{"formula": "pristine Mo(110)", "case": "full inhibitor layer of butyltrihydroxysilane (bound by Si(nBu)(OH)3 → SiC4H11O3* + ½ H2), 1.54 nm² cell, 5.2 molecules per nm²", "xc": "rev-vdW-DF2//r2SCAN+rVV10", "remark": "r2SCAN+rVV10 missed its lab check on layers' densities and losses; its electronic state is in doubt; other bonds change too", "reaction energy of putting back the most weakly held molecule [eV]": -0.66}
{"formula": "gaseous acetaldehyde (MeCHO)", "case": "C atom (bonded to H, O and C), isolated molecule", "xc": "HSE06 ΔSCF on r2SCAN+rVV10 geometries", "core-level C 1s binding energy (from the vacuum level, calibrated to one measured line) [eV]": 294.16, "core-level C 1s binding-energy shift (relative to C bonded to 4 H in gaseous CH4) [eV]": 3.32}
{"formula": "amorphous SiO₂ film surface with an areal OH density of 4.1/nm²", "case": "reaction O-H* + Hf(NMe2)4 → O-Hf(NMe2)3* + HNMe2 (Hf(NMe2)4 = tetrakis(dimethylamido)hafnium) at a full inhibitor layer of (3-aminopropyl)triethoxysilane (bound by APTES + H* → SiC7H18NO2* + C2H6O; 1.4 per nm²), 1.45 nm² cell, gas at 10 Pa", "xc": "transition-state theory on ωB97M-V//r2SCAN+rVV10", "remark": "not checked against measurements; from a constrained structure, not a true saddle; one patch of a glass that a learned potential made; the slab has a lower form; with estimated vibrations", "Arrhenius activation energy of the reaction from the adsorbed state (250 °C) [eV]": 0.11, "log10 of the rate constant of the reaction from the adsorbed state in s⁻¹ (250 °C)": 11.6, "log10 of the reverse rate constant in s⁻¹ (250 °C)": 7.6, "log10 of the reaction probability per collision (250 °C)": -0.5}
{"formula": "wurtzite GaN", "sg": "P63mc", "case": "O on N's site next to a vacancy of Ga, in its lowest form at each charge", "xc": "r²SCAN", "remark": "not checked against measurements", "relaxation volume (charge -2, Fermi level at the valence band top) [Å³]": 1.9, "relaxation volume (charge -2, Fermi level at the conduction band bottom) [Å³]": -9.6, "slope of the formation energy with tensile biaxial strain in the (001) plane (charge -2, Fermi level at the valence band top) [meV/%]": 0, "slope of the formation energy with tensile strain under uniaxial stress along [100] (charge -2, Fermi level at the valence band top, minimum over orientations) [meV/%]": -4, "slope of the formation energy with tensile strain under uniaxial stress along [100] (charge -2, Fermi level at the valence band top, maximum over orientations) [meV/%]": 8}
{"formula": "the gas-phase dissociative electron attachment e⁻ + Ta(NtBu)Br2 → TaBr2 + NtBu⁻", "xc": "ωB97M-V//ωB97X-D3(BJ)", "remark": "not checked against measurements; a ground state's spin is unsure", "thermochemical threshold energy at 0 K [eV]": 5.89}
{"formula": "bilayer of PtSSe (S-Pt-Se from the bottom) on H-MoTe2 sliding from AbA BaC to AbA CbA stacking", "case": "sites lettered from the bottom, anions in capitals, strained to a common lattice", "xc": "optB86b-vdW", "remark": "not checked against measurements", "lattice constant [Å]": 3.569, "change in the electrostatic potential step (vacuum above minus below) [mV]": -118.9, "switchable 2D polarization (half the magnitude of the change in the vertical dipole per area) [pC/m]": 0.526}
{"formula": "amorphous SiN:H network in which H makes up 20% of the atoms (Si₄₄N₆₂H₂₆ cell)", "case": "one Xe atom", "xc": "transition-state theory on r2SCAN on r2SCAN+rVV10 geometries", "remark": "not checked against measurements; the glass is a bond-switching model; uncertain by an order of magnitude or more; a real film may be far more permeable", "log10 of the permeability in mol/(m s Pa) (dilute gas, 25 °C, median over 5 cells)": -123.6, "log10 of the permeability in mol/(m s Pa) (dilute gas, 200 °C, median over 5 cells)": -83.4, "log10 of the permeability in mol/(m s Pa) (dilute gas, 400 °C, median over 5 cells)": -63.0}
{"formula": "an extra Be atom in amorphous SiO2", "case": "charge +2, Fermi level at mid-gap, mean over cells' lowest sites", "xc": "DD-PBE0 on r2SCAN geometries", "remark": "not checked against measurements; a learned potential made the glass", "solution energy (against a free Be atom) [eV]": -3.83}